Formula; Symmetry; System; Theory; Remark; Result; experiment
orthorhombic AgCu2Al3In; Amm2; -; DFT-r2SCAN; -; calculated band gap 0.0 eV; -
SrCaSi; F-43m; (110) surface, 12.9 Å film; HSE12s; -; conduction band minimum below the vacuum level 2.7 eV; -
trigonal Hf5TiC6; P-3m1; V_{C}⁰ (site 2 of 3), 36-atom supercell, referenced to the pure elements; PET-OMat-S (machine-learned potential); -; E_form 0.5 eV; -
tetragonal CrNi5Zn4; P4/mmm; (110)-oriented surface, film thickness 3.6 Å; DFT-PBEsol; -; calculated band gap 0.0 eV; -
ReB2-type WB2; -; (10-10)-oriented surface, film thickness 5.0 Å; DFT-PBEsol; -; surface energy σ 3.1 J m-2; -
TiIrO4; I41md; (110) surface, 4.6 Å film; v2-sregTM; -; work function Φ 6.4 eV; -
trigonal Al5BN3As3; P3m1; -; DFT-HSE06; -; density of states N(E) averaged over approximately E_F ± 0.4 eV 0.057 states/eV per atom; -
hexagonal Mg3Y3CuZn2; P-62m; (10-10)-oriented surface, film thickness 19.2 Å; r²SCAN-L; -; work function Φ 3.1 eV; -
monoclinic WMoVSe6; Cm; free-standing 2D crystal, 1 ML; BEEF-vdW; -; conduction band minimum below the vacuum level 5.4 eV; -
cubic KTaO3; Pm-3m; W_{Ta}, sublattice concentration 1/8; DFT-PBEsol; -; "calculated widest band gap in the vicinity of the Fermi level 1.708 eV; calculated E_gap (HOMO-LUMO) 0.000 eV"; KTaO3 (Pm-3m): band gap = 3.6 eV (n-type)
trigonal TaMo2N3; P-31m; (10-10)-oriented surface, film thickness 4.3 Å; DFT-r2SCAN; -; work function Φ 3.9 eV; -
rhombohedral SrNiCu2; R3m; (11-20)-oriented surface, film thickness 4.1 Å; DFT-r2SCAN; -; density of states N(E) averaged over approximately E_F ± 0.2 eV 0.540 states/eV per atom; -
monoclinic ordered SnS0.5Se1.5; P2/m; free-standing 2D crystal, 1 ML; vdW-DF-C09; doubtful: it includes the strain energy of another functional's geometry; ΔE_f -0.3 eV/atom; -
cubic PdTl2Cl6; Fm-3m; (111)-oriented surface, film thickness 11.2 Å; DFT-r2SCAN; -; surface energy σ 0.1 J m-2; -
ScNiGa4; P21/m; In substituting for Ga (2-fold site), 1 in 16; DFT-r2SCAN; -; "lattice parameter a 3.980 angstrom; b 6.578 angstrom; cell parameter along the c axis 7.631 angstrom; average distance from the dopant atom to the nearest neighboring atom 2.495 angstrom; change in cell volume per atom 1.966 %"; -
tetragonal Y3Pt2Ni; P4/mmm; (110)-oriented surface, film thickness 12.1 Å; SG4; doubtful: it includes the strain energy of another functional's geometry; surface energy σ 1.2 J m-2; -
tetragonal BaMgAsH; P4/nmm; (100)-oriented surface, film thickness 11.0 Å; DFT (LDA); -; ionization energy 3.5 eV; -
monoclinic Ge3Se2Te; P2_1/m; (010)-oriented surface, film thickness 10.1 Å; DFT-HSE06; -; calculated minimum direct energy gap 0.931 eV; -
trigonal Rb2KNb3O9; P3m1; -; DFT (LDA); -; effective mass of electrons 1.16 mₑ; -
monoclinic PtSn2; P2_1/c; (100)-oriented surface, film thickness 12.1 Å; DFT-PBEsol; -; surface energy σ 0.9 J m-2; -
Ca4Mg2As2BiSb; Cm; -; DFT-HSE06; -; average volume per atom 28 Å³/atom; -
A15 Nb3Rh; -; W_{Nb}, with 8.33% tungsten; TM; -; density of states N(E) averaged over approximately E_F ± 0.4 eV 0.933 states/eV per atom; -
cubic TiCo4Au; F-43m; Nb_{Ti}, sublattice concentration 1/4; DFT-r2SCAN; doubtful; "density of states N(E) averaged over approximately E_F ± 0.4 eV 0.945 states/eV per atom; spin polarization near the Fermi level -53.47 %; maximum local spin moment 1.815 μB"; -
monoclinic Al3GaC3; Pm; -; DFT-HSE06; -; calculated band gap 2.0 eV; -